Computed values

With LDA, we obtain for the (110) facet of tetragonal Bi4 Rh1 (space group #125) (19.9 Å film) a work function of 4.0 eV.

Calculations on a sheet of 2H-NbTe2 (space group P63/mmc) (3 layers) with rVV10 yield a work function of 5.3 eV.

Calculations on the (100) facet of tetragonal Ag1 Ba1 Mg1 (space group #129) (4.7 Å film) with PBEsol yield a work function of 2.3 eV.

With HISS+SOC, we obtain for the (001) facet of orthorhombic Mo1 Si6 Zr2 (space group #21) (13.4 Å film) a work function of 3.3 eV.

With PBEsol, we obtain for the (11-20) facet of rhombohedral C1 Ge3 Si6 (space group #160) (7.5 Å film) (remark: doubtful: the cells may differ in a second way, such as a distortion that only some of them made, so their differences needn't come from the stated change) a work function of 4.9 eV.

Calculations on a freestanding sheet of orthorhombic Bi1 Cu1 (space group #51) (1 layer) with rVV10 yield a work function of 4.0 eV.

With LDA, we obtain for a freestanding sheet of tetragonal Si1 Te1 V1 (space group #129) (1 layer) a work function of 4.7 eV.

With PBEsol, we obtain for the (110) surface of Sc2AsSb (space group P4/mmm) (11.2 Å film) a work function of 4.5 eV.

With HSE06, we obtain for a freestanding sheet of triclinic F1 Mn1 S5 (space group #1) (2 layers) (remark: doubtful) a work function of 5.8 eV.

With r2SCAN-L, we obtain for the (001) surface of Mg3Pd3Ga2 (space group Cmcm) (19.6 Å film) a work function of 4.3 eV.

Calculations on the (100) facet of tetragonal Ba2 Cr1 F1 O3 (space group #129) (5.9 Å film) with PBEsol yield a work function of 1.8 eV.

Calculations on the (010) surface of TiAl2 (space group Pmmn) (3.7 Å film) with PBEsol yield a work function of 3.8 eV.

With PBEsol, we obtain for the (100) facet of tetragonal B1 Ca1 N1 Ru1 (space group #129) (7.1 Å film) a work function of 3.8 eV.

Calculations on a freestanding sheet of Ag1 Ga2 S5 Sb1 with PBEsol (remark: doubtful) yield a work function of 4.0 eV.

Calculations on the (100) facet of orthorhombic Al1 Ca1 Zn1 (space group #44) (4.5 Å film) with r2SCAN+D4 yield a work function of 3.4 eV.

With r2SCAN+rVV10, we obtain for a sheet of TaMo2S3Se3 (space group Cm) (2 layers) (remark: doubtful) a work function of 5.7 eV.

Calculations on the (001) facet of cubic As1 Pd1 S1 (space group #198) (5.9 Å film) with WC yield a work function of 5.1 eV.

Calculations on the (110) facet of tetragonal Au1 Ca5 Zn4 (space group #123) (7.6 Å film) with PBEsol yield a work function of 3.1 eV.

With HSE12s, we obtain for the (100) facet of orthorhombic Ir5 Ta1 (space group #65) (3.9 Å film) a work function of 5.1 eV.

Calculations on the (110) facet of tetragonal Al4 In1 Ir5 (space group #123) (8.4 Å film) with HSE06 yield a work function of 5.0 eV.

Calculations on the (001) facet of cubic Al3 V2 (space group #213) (10.0 Å film) with r2SCAN+D3(BJ)-ATM yield a work function of 4.2 eV.

Calculations on the (110) facet of monoclinic Cu1 In1 Y4 (space group #11) (8.3 Å film) with HISS (remark: doubtful: the cells may differ in a second way, such as a distortion that only some of them made, so their differences needn't come from the stated change) yield a work function of 3.3 eV.

With mBEEF, we obtain for the (001) facet of monoclinic Al3 Si2 Y2 (space group #12) (12.9 Å film) a work function of 3.8 eV.

Calculations on the (100) surface of MgZr3N4 (space group I4/mmm) (6.8 Å film) with HSE06 (remark: doubtful) yield a work function of 2.0 eV.

With r2SCAN, we obtain for the (100) facet of tetragonal Al5 Cu1 Ni2 Ti2 (space group #127) (17.4 Å film) a work function of 4.4 eV.

Calculations on the (11-20) surface of SrMgAu2Zn2 (space group P-3m1) (4.5 Å film) with PBEsol yield a work function of 3.8 eV.

With PBEsol, we obtain for the (100) facet of monoclinic Co1 Ni1 Si2 (space group #4) (8.8 Å film) a work function of 5.0 eV.

With r2SCAN, we obtain for a film, in (100) orientation, of C1 Ca1 Fe1 (about 12 Å thick (on the ordered crystal's own axes)) a work function of 3.4 eV.

Calculations on a film, in (100) orientation, of Ge1 Hf1 Te1 (about 10 Å thick) with PBEsol yield a work function of 4.4 eV.

Calculations on the (110) facet of tetragonal N5 Nb2 Ti2 Zr1 (space group #107) (6.5 Å film) with PBEsol yield a work function of 3.0 eV.

With r2SCAN+rVV10, we obtain for the (100) surface of TaNiGe (space group Pnma) (9.3 Å film) a work function of 4.9 eV.

Calculations on the (110) facet of tetragonal Hf1 N5 V1 Zr3 (space group #107) (9.0 Å film) with HSE06 (remark: not the ground state; doubtful) yield a work function of 1.9 eV.